{"compound": "ReCO4N3H6", "space_group": "No. 2", "method": "r2SCAN + SOC", "valence spin splitting [meV]": 0.00, "valence spin splitting coefficient α [eV Å]": 0.00, "conduction spin splitting [meV]": 0.00, "conduction spin splitting coefficient α [eV Å]": 0.00}